First-principles data

When alpha-BrHfN is calculated with DFT (r2SCAN), the net moment is 0.00 μB per atom.
We ran the study of a defect in HSE06 (with r2SCAN+rVV10's lattice and size correction) on a vacant S site (Vac_{S}) in orthorhombic BrSSc [Pmmn] and found that its defect's donor level by HSE06, below the conduction-band bottom is 0.61 eV and its distance of the S vacancy's deepest level from a band edge, by HSE06 is 1.11 eV.
When cubic ClF3GeSn [P213] is calculated with r2SCAN+rVV10, the depth of the self-trapped hole's level is 2.95 eV and the hole self-trapping energy is 1.10 eV.
We ran DFT (r2SCAN) on cubic intermetallic Zr6Ni7Ga16 [Fm-3m] and found that its net moment is 0.00 μB per atom.
When an interstitial H atom (H_{i}) in famatinite In0.25Ga0.75As is calculated with the study of a defect (r2SCAN, against HSE06's band edges), the defect's formation energy in mid-gap, under the growth that favours it is 1.88 eV.
When monoclinic nickel iron oxide Ni13FeO14 [C2/m] is calculated with r2SCAN+U, the energy of formation is -1.25 eV per atom.
We ran DFT (r2SCAN) on tetragonal manganese aluminum antimonide Mn4AlSb4 [I4/m] and found that its shear modulus is 18 GPa and its Young's modulus is 47 GPa.
When the (210) surface of TaCoGe [Pnma] (slab: large) is calculated with learned potential, on a structure that it relaxed and DFT didn't, the adsorption energy of H by a learned potential, on a structure that it relaxed and DFT didn't is -0.95 eV, the adsorption energy of N by a learned potential, on a structure that it relaxed and DFT didn't is -0.68 eV and the adsorption energy of H less that of N by a learned potential, on a structure that it relaxed and DFT didn't is -0.27 eV.